First-principles data

BaNbS3 in P63/mmc
functional: r²SCAN+rVV10
width of the transparency window above the lowest plasmon: 0.53 eV
energy width of the hyperbolic regime: 0.37 eV
C*: 8
perceptual lightness L*: 64
colour coordinate a*: -3
b* color value (+ yellow, − blue): 7

KBr$_2$ in I4/mmm, No. 139
functional: r²SCAN+rVV10
width of the transparency window above the lowest plasmon: 2.62 eV
energy width of the hyperbolic regime: 4.06 eV
C*: 0.00
perceptual lightness L*: 67
colour coordinate a*: 0.00
b* color value (+ yellow, − blue): 0.00

Sc$_3$RuC$_4$ in Immm, No. 71
functional: DFT-r2SCAN
width of the transparency window above the lowest plasmon: 0.00 eV
energy width of the hyperbolic regime: 0.11 eV
C*: 1
perceptual lightness L*: 72
colour coordinate a*: 1
b* color value (+ yellow, − blue): 0.00

Cu$_2$PdSn in F-43m, No. 216
functional: r²SCAN+rVV10
width of the transparency window above the lowest plasmon: 0.00 eV
energy width of the hyperbolic regime: 0.00 eV
C*: 43
perceptual lightness L*: 67
colour coordinate a*: 42
b* color value (+ yellow, − blue): -6

Na$_2$TiNiH$_6$ in P4mm, No. 99
functional: r²SCAN+rVV10
width of the transparency window above the lowest plasmon: 0.00 eV
energy width of the hyperbolic regime: 0.23 eV
C*: 8
perceptual lightness L*: 65
colour coordinate a*: 8
b* color value (+ yellow, − blue): -3

Y2IrI2 in P-3m1
functional: r²SCAN+rVV10
width of the transparency window above the lowest plasmon: 0.00 eV
energy width of the hyperbolic regime: 0.19 eV
C*: 7
perceptual lightness L*: 62
colour coordinate a*: -6
b* color value (+ yellow, − blue): 2

Li$_3$Mg$_4$Ge$_4$ in P-43m, No. 215
functional: DFT-r2SCAN
width of the transparency window above the lowest plasmon: 0.00 eV
energy width of the hyperbolic regime: 0.00 eV
C*: 64
perceptual lightness L*: 77
colour coordinate a*: 6
b* color value (+ yellow, − blue): 63

KCu4P2 in R-3m
functional: r²SCAN+rVV10
width of the transparency window above the lowest plasmon: 0.07 eV
energy width of the hyperbolic regime: 1.09 eV
C*: 7
perceptual lightness L*: 67
colour coordinate a*: -3
b* color value (+ yellow, − blue): -6

Ca$_3$PbF$_4$ in P4/mmm, No. 123
functional: r²SCAN+rVV10
width of the transparency window above the lowest plasmon: 0.69 eV
energy width of the hyperbolic regime: 2.13 eV
C*: 72
perceptual lightness L*: 79
colour coordinate a*: -5
b* color value (+ yellow, − blue): 72

Hg$_2$Ta$_3$S$_6$ in Amm2, No. 38
functional: r²SCAN+rVV10
width of the transparency window above the lowest plasmon: 0.00 eV
energy width of the hyperbolic regime: 0.48 eV
C*: 11
perceptual lightness L*: 53
colour coordinate a*: -5
b* color value (+ yellow, − blue): -10

Ac$_2$BiSbO$_2$ in P-4m2, No. 115
functional: r²SCAN+rVV10
width of the transparency window above the lowest plasmon: 0.00 eV
energy width of the hyperbolic regime: 2.13 eV
C*: 14
perceptual lightness L*: 79
colour coordinate a*: 6
b* color value (+ yellow, − blue): 13

RbSrBi$_2$O$_6$ in P4/mmm, No. 123
functional: DFT-r2SCAN
width of the transparency window above the lowest plasmon: 0.24 eV
energy width of the hyperbolic regime: 0.00 eV
C*: 5
perceptual lightness L*: 44
colour coordinate a*: -5
b* color value (+ yellow, − blue): -2

SrAu$_2$ in P6/mmm, No. 191
functional: r²SCAN+rVV10
width of the transparency window above the lowest plasmon: 0.00 eV
energy width of the hyperbolic regime: 0.00 eV
C*: 11
perceptual lightness L*: 75
colour coordinate a*: -8
b* color value (+ yellow, − blue): 8

NaSrBiI$_2$ in P4/nmm, No. 129
functional: DFT-r2SCAN
width of the transparency window above the lowest plasmon: 0.49 eV
energy width of the hyperbolic regime: 1.85 eV
C*: 51
perceptual lightness L*: 58
colour coordinate a*: 40
b* color value (+ yellow, − blue): 31

BeAs in P4/nmm, No. 129
functional: r²SCAN+rVV10
width of the transparency window above the lowest plasmon: 0.57 eV
energy width of the hyperbolic regime: 2.36 eV
C*: 4
perceptual lightness L*: 87
colour coordinate a*: -1
b* color value (+ yellow, − blue): 3

Rb$_3$Au$_4$ in R-3m, No. 166
functional: r²SCAN+rVV10
width of the transparency window above the lowest plasmon: 0.00 eV
energy width of the hyperbolic regime: 0.20 eV
C*: 10
perceptual lightness L*: 62
colour coordinate a*: -8
b* color value (+ yellow, − blue): -6

Na$_2$SnBi in P4/mmm, No. 123
functional: r²SCAN+rVV10
width of the transparency window above the lowest plasmon: 0.00 eV
energy width of the hyperbolic regime: 1.35 eV
C*: 3
perceptual lightness L*: 85
colour coordinate a*: 0.00
b* color value (+ yellow, − blue): -3

Li$_5$CuSn$_2$ in I-42d, No. 122
functional: DFT-r2SCAN
width of the transparency window above the lowest plasmon: 0.34 eV
energy width of the hyperbolic regime: 0.00 eV
C*: 61
perceptual lightness L*: 51
colour coordinate a*: 58
b* color value (+ yellow, − blue): -19

CaW2O6 in Pmn21
functional: DFT-r2SCAN
width of the transparency window above the lowest plasmon: 1.70 eV
energy width of the hyperbolic regime: 0.00 eV
C*: 105.0
perceptual lightness L*: 84
colour coordinate a*: 0.00
b* color value (+ yellow, − blue): 105.0

RbMoO$_3$ in Pm-3m, No. 221
functional: DFT-r2SCAN
width of the transparency window above the lowest plasmon: 1.06 eV
energy width of the hyperbolic regime: 0.00 eV
C*: 66
perceptual lightness L*: 36
colour coordinate a*: 65
b* color value (+ yellow, − blue): -9

BaBiI in P4/nmm
functional: r²SCAN+rVV10
width of the transparency window above the lowest plasmon: 0.09 eV
energy width of the hyperbolic regime: 1.91 eV
C*: 40
perceptual lightness L*: 66
colour coordinate a*: 33
b* color value (+ yellow, − blue): 23

TaNbN$_2$Cl$_2$ in Pmm2, No. 25
functional: r²SCAN+rVV10
width of the transparency window above the lowest plasmon: 0.60 eV
energy width of the hyperbolic regime: 2.43 eV
C*: 18
perceptual lightness L*: 72
colour coordinate a*: -7
b* color value (+ yellow, − blue): 17

CuHg$_2$SbF$_6$ in P-31m, No. 162
functional: r²SCAN+rVV10
width of the transparency window above the lowest plasmon: 0.00 eV
energy width of the hyperbolic regime: 2.21 eV
C*: 14
perceptual lightness L*: 73
colour coordinate a*: -2
b* color value (+ yellow, − blue): 13

Mg$_2$PdB$_2$ in P6$_3$/mmc, No. 194
functional: DFT-r2SCAN
width of the transparency window above the lowest plasmon: 2.00 eV
energy width of the hyperbolic regime: 0.00 eV
minimum plasma frequency over polarization directions: 5.20 eV

CaLuC4 in C2/m
functional: DFT-r2SCAN
width of the transparency window above the lowest plasmon: 1.09 eV
energy width of the hyperbolic regime: 0.56 eV
C*: 64
perceptual lightness L*: 77
colour coordinate a*: 5
b* color value (+ yellow, − blue): 64

Ba$_2$NbO$_4$ in I4/mmm, No. 139
functional: r²SCAN+rVV10
width of the transparency window above the lowest plasmon: 2.42 eV
energy width of the hyperbolic regime: 0.42 eV
C*: 13
perceptual lightness L*: 30
colour coordinate a*: 0.00
b* color value (+ yellow, − blue): -13

Hg$_2$AuSbF$_6$ in R-3, No. 148
functional: r²SCAN+rVV10
width of the transparency window above the lowest plasmon: 0.00 eV
energy width of the hyperbolic regime: 2.66 eV
C*: 17
perceptual lightness L*: 84
colour coordinate a*: -4
b* color value (+ yellow, − blue): 16

Rb$_3$C$_6$H$_2$ in R-3m, No. 166
functional: r²SCAN+rVV10
width of the transparency window above the lowest plasmon: 1.43 eV
energy width of the hyperbolic regime: 1.08 eV
C*: 66
perceptual lightness L*: 52
colour coordinate a*: 39
b* color value (+ yellow, − blue): 54

LuTe$_2$ in Immm, No. 71
functional: r²SCAN+rVV10
width of the transparency window above the lowest plasmon: 0.00 eV
energy width of the hyperbolic regime: 1.63 eV
C*: 13
perceptual lightness L*: 63
colour coordinate a*: 10
b* color value (+ yellow, − blue): 8

Ca$_2$HgN in P-3m1, No. 164
functional: r²SCAN+rVV10
width of the transparency window above the lowest plasmon: 0.00 eV
energy width of the hyperbolic regime: 0.97 eV
C*: 21
perceptual lightness L*: 68
colour coordinate a*: 6
b* color value (+ yellow, − blue): 20

K$_4$HCl$_2$ in R-3m, No. 166
functional: DFT-r2SCAN
width of the transparency window above the lowest plasmon: 3.35 eV
energy width of the hyperbolic regime: 1.17 eV
C*: 26
perceptual lightness L*: 45
colour coordinate a*: -26
b* color value (+ yellow, − blue): -1

LiBa$_2$AgPo$_4$ in P-4m2, No. 115
functional: DFT-r2SCAN
width of the transparency window above the lowest plasmon: 0.07 eV
energy width of the hyperbolic regime: 1.40 eV
C*: 16
perceptual lightness L*: 51
colour coordinate a*: -1
b* color value (+ yellow, − blue): -16